Calculated properties

At the DFT (r2SCAN) level, IrMg3Pt2Y3 in P31m, #157 shows a cell length a of 7.317 Å and a cell parameter along the c axis of 4.083 Å.

At the DFT-PBEsol level, the (010) facet of La3RuSn in P2_1/m, #11 (slab thickness = 7.2 Å) shows a density of states within about 0.2 eV of the Fermi energy of 0.857 states/eV per atom.

At the DFT-PBEsol level, Zr substituting for Nb (site 1 of 2) in CoNb3S6 in P6322 (1 in 12) shows a density of states within about 0.4 eV of the Fermi energy of 0.484 states/eV per atom.

At the PBEsol+DMFT level, the (100) facet of Ba2GaPdRh in P4/nmm, #129 (slab thickness = 8.9 Å) shows a max. long-lived d moment (PM state) of 0.045 μ_B, a largest instantaneous d-shell magnetic moment of 1.125 μ_B and a quasiparticle mass renormalization of 1.023.